Within mBEEF, a 2D form of CaS2C2O6F6 (R-3, rhombohedral) (1-layer) (remark: doubtful: it includes the strain energy of another functional's geometry) is found to have an enthalpy of formation of -1.93 eV atom⁻¹.